DFT results

r²SCAN predicts that GaN with 33.3% cation-site Lu doping in the layered-hexagonal (h-BN-type) phase, layers held planar (clamped to the wurtzite phase's (0001) plane at 0% biaxial strain, one quasi-random Ga32Lu16N48 cell) (remark: not checked against measurements) has an energy relative to the wurtzite film of 342.3 meV per formula unit. GGA-PBEsol gives Mg-Si co-doped h-BN-like GaN (8.33% Mg, 8.33% Si of cation sites), constrained to be planar (clamped to the wurtzite phase's (0001) plane at +2% biaxial strain, one quasi-random Ga40Mg4Si4N48 cell) (remark: not checked against measurements) an energy relative to the wurtzite film of 420.0 meV per formula unit. LDA predicts that layered hexagonal (held flat) GaN with Mg on 16.7% of the cation sites and Ti on 16.7% of the cation sites (clamped to the wurtzite phase's (0001) plane at 0% biaxial strain, one quasi-random Ga32Mg8Ti8N48 cell) (remark: not checked against measurements) has an energy relative to the wurtzite film of 362.9 meV per formula unit. r²SCAN gives Zn-Zr co-doped h-BN-like GaN (16.7% Zn, 16.7% Zr of cation sites), constrained to be planar (clamped to the wurtzite phase's (0001) plane at +2% biaxial strain, one quasi-random Ga32Zn8Zr8N48 cell) (remark: not checked against measurements) an energy relative to the wurtzite film of 281.2 meV per formula unit. r2SCAN+rVV10 predicts that layered hexagonal (held flat) AlN with Ca on 8.33% of the cation sites and Ti on 8.33% of the cation sites (clamped to the wurtzite phase's (0001) plane at 0% biaxial strain, one quasi-random Al40Ca4Ti4N48 cell) (remark: not checked against measurements) has an energy relative to the wurtzite film of 366.7 meV per formula unit. r2SCAN+rVV10 predicts that layered hexagonal AlN, held flat, with Hf substituted on 6.25% of cation sites and 2.08% of cation sites left vacant for charge compensation (clamped to the wurtzite phase's (0001) plane at -2% biaxial strain, one quasi-random Al44Hf3N48 cell) (remark: not checked against measurements) has an energy relative to the wurtzite film of 499.8 meV per formula unit. r2SCAN+rVV10 gives layered hexagonal (held flat) ZnO with Cd on 25% of the cation sites (clamped to the wurtzite phase's (0001) plane at -3% biaxial strain, one quasi-random Zn36Cd12O48 cell) (remark: not checked against measurements) an energy relative to the wurtzite film of 343.3 meV per formula unit. r²SCAN predicts that Zn-Si co-doped h-BN-like GaN (16.7% Zn, 16.7% Si of cation sites), constrained to be planar (clamped to the wurtzite phase's (0001) plane at -2% biaxial strain, one quasi-random Ga32Zn8Si8N48 cell) (remark: not checked against measurements) has an energy relative to the wurtzite film of 624.3 meV per formula unit. GGA-PBEsol predicts that Mg-Hf co-doped h-BN-like AlN (16.7% Mg, 16.7% Hf of cation sites), constrained to be planar (clamped to the wurtzite phase's (0001) plane at +3% biaxial strain, one quasi-random Al32Mg8Hf8N48 cell) (remark: not checked against measurements) has an energy relative to the wurtzite film of 59.2 meV per formula unit. HSE06 on r2SCAN+rVV10 geometries predicts that layered hexagonal (held flat) AlN with Zn on 8.33% of the cation sites and Hf on 8.33% of the cation sites (clamped to the wurtzite phase's (0001) plane at -2% biaxial strain, one quasi-random Al40Zn4Hf4N48 cell) (remark: not checked against measurements) has an energy relative to the wurtzite film of 505.4 meV per formula unit. LDA predicts that Mg-Hf co-doped h-BN-like GaN (8.33% Mg, 8.33% Hf of cation sites), constrained to be planar (clamped to the wurtzite phase's (0001) plane at -2% biaxial strain, one quasi-random Ga40Mg4Hf4N48 cell) (remark: not checked against measurements) has an energy relative to the wurtzite film of 551.4 meV per formula unit. r²SCAN predicts that AlN with 8.33% cation-site Y doping in the layered-hexagonal (h-BN-type) phase, layers held planar (clamped to the wurtzite phase's (0001) plane at +3% biaxial strain, one quasi-random Al44Y4N48 cell) (remark: not checked against measurements) has an energy relative to the wurtzite film of 215.7 meV per formula unit.